## TiNbMo4Ru2(10-10) surface in R-3m, 5.1 Å film
PET-OMAD-S (machine-learned potential) results
surface energy per unit area: 2.47 J m-2

## Ti4SnC2Se(11-20) surface in P-6m2, 8.0 Å film
r2SCAN+rVV10 results
density of electronic states g(E) within roughly 0.2 eV on either side of the Fermi level: 0.488 states/eV per atom

## brownmillerite-type Ca2Al2O5, Ga-on-Al substitution (6-fold site), 1 in 8
PBEsol results
energy of substitution: 3.03 eV

## Hf3ZrS2Se6, 2D sheet
r²SCAN results
CBM depth below vacuum: 5.04 eV

## LaPd7 in Fm-3m, neutral Pd antisite on the La site, 32-atom cell
HSE06 results
remark: doubtful
density of electronic states g(E) within roughly 0.4 eV on either side of the Fermi level: 0.855 states/eV per atom

## Bi2TeO5 in Aem2, Ga-on-Te substitution, 1 in 4
rVV10 results
total spin moment per cell: 0.996 μB
largest local spin magnetic moment μ_spin: 0.147 μB

## GdCu2O4 in I41/a, N-on-O substitution, 1 in 16
PBEsol results
lattice constant a: 5.667 Å
c-axis length: 9.558 Å
average of the 2 shortest interatomic distances from the doping site: 1.844 Å
per-atom volume change ΔV/V_0: 0.024 %

## Ti3In2Se6 in C2/m, (010) surface, 10.6 Å film
HSE06 results
WF: 4.29 eV

## In6N5As in P3m1, neutral In vacancy (site 3 of 6), 36-atom cell
PBEsol results
remark: doubtful: the moment doesn't fit the electron count, so bands are partly filled on this k-mesh
total spin moment per cell: 1.379 μB
largest local spin magnetic moment μ_spin: 0.322 μB

## MgHg2SeTe2(010) surface in Cm, 9.0 Å film
LAK results
ionization potential (IP): 5.56 eV

## Mn in I-43m, substitutional vanadium impurity (site 1 of 4), 1 in 29
r²SCAN results
remark: doubtful
energy of substitution: 0.86 eV

## Sr2Ag2In(010) surface in C2/c, 6.1 Å film
r²SCAN results
WF: 2.79 eV

## MgNi2SbO6 in R3, Cu-on-Ni substitution (site 2 of 2), 1 in 8
r²SCAN results
remark: doubtful
density of electronic states g(E) within roughly 0.4 eV on either side of the Fermi level: 0.184 states/eV per atom
spin polarization around the Fermi energy: 97.47 %
total spin moment per cell: 9 μB
largest local spin magnetic moment μ_spin: 1.444 μB

## Ru2BiO6(11-20) surface in P-31m, 7.8 Å film
HSE06 results
calculated energy gap: 0.00 eV

## W3MoN4(010) surface in Pmn21, 11.4 Å film
PET-OMat-S (machine-learned potential) results
surface energy per unit area: 1.68 J m-2

## Sc2In2Ga3N7 in Cm
HSE06 results
lattice constant a: 9.900 Å
lattice parameter b: 4.497 Å
c-axis length: 6.949 Å
ρ_calc: 6.798 g/cc
mean nearest-neighbour (NN) spacing: 2.118 Å
β (conventional cell): 98.29 deg

## Ag4InBi in F-43m, neutral Bi-on-Ag antisite, 24-atom cell
WC results
calculated ε(lowest unoccupied) − ε(highest occupied): 0.000 eV

## K2PdS2 in Immm
HISS results
calculated energy gap: 2.76 eV

## Pb3CdSSe3 in P1, Ga-on-Cd substitution, 1 in 4
r²SCAN results
remark: doubtful: a label or description may not fit the structure that was computed
average of the 6 shortest interatomic distances from the doping site: 2.883 Å

## IrBiP in P21/c
PET-OMat-S (machine-learned potential) results
remark: without LO-TO splitting
highest phonon wavenumber at q = 0 (without LO–TO splitting): 452 cm^-1

## InGa3PAs3(11-20) surface in R3m, 10.1 Å film
r²SCAN results
calculated E_g^dir: 1.301 eV

## Zn2NI in Pnma, (100) surface, 9.5 Å film
PBEsol results
CBM depth below vacuum: 4.29 eV

## CsCaMnCl6(100) surface in C2, 6.9 Å film
PBEsol+DMFT results
maximum PM-phase persistent d-shell moment: 4.052 μB
maximum instantaneous local moment of a d shell: 4.140 μB

## Y2RhNiAl(100) surface in Imm2, 6.2 Å film
mBEEF results
WF: 3.38 eV